Calculated properties

compound & space group & case & functional & remark & result \\
\hline
TaNbSi2C4 & P3m1 & - & HSE12s & - & near-Fermi-level density of states (DOS, window half-width ≈ 0.2 eV) 0.304 states/eV per atom; Voigt–Reuss–Hill shear modulus 106.6 GPa; Hill-averaged Young's modulus 275.0 GPa; C11 417.2 GPa; C12 123.7 GPa; C13 113.1 GPa \\
monoclinic AsS₂Sb₂ & C2/m, monoclinic & under 1 GPa pressure & DFT (LDA) & - & near-Fermi-level density of states (DOS, window half-width ≈ 0.2 eV) 0.037 states/eV per atom \\
ε-NTi₂ & P4₂/mnm, tetragonal & -3% biaxial strain in (110), no Poisson relaxation & r2SCAN-L & - & near-Fermi-level density of states (DOS, window half-width ≈ 0.2 eV) 0.454 states/eV per atom; strain energy 40.77 meV atom⁻¹; mean in-plane stress σ_∥ (positive = tensile) -18.83 GPa \\
monoclinic silver platinum germanide (AgPt₇Ge₂) & Cm, monoclinic & - & DFT-r2SCAN & doubtful & near-Fermi-level density of states (DOS, window half-width ≈ 0.2 eV) 0.475 states/eV per atom \\
hexagonal strontium copper silicide (SrCu₃Si₂) & P6/mmm, hexagonal & same cell size and shape as SrPt₃Si₂ & vdW-DF2 & - & near-Fermi-level density of states (DOS, window half-width ≈ 0.2 eV) 0.521 states/eV per atom \\
hexagonal ReSTe & P6̄m2, hexagonal & - & DFT-HSE06 & - & near-Fermi-level density of states (DOS, window half-width ≈ 0.2 eV) 0.715 states/eV per atom \\
hexagonal titanium niobium tin carbide (TiNbSnC) & P6₃mc, hexagonal & - & DFT-HSE06 & - & near-Fermi-level density of states (DOS, window half-width ≈ 0.2 eV) 0.439 states/eV per atom \\
tetragonal Lu₅Co₄Cu intermetallic & P4/mmm, tetragonal & - & DFT-HSE06 & - & near-Fermi-level density of states (DOS, window half-width ≈ 0.2 eV) 0.522 states/eV per atom; spin polarization P close to the Fermi level -5.00 %; maximum local spin moment 1.612 Bohr magnetons \\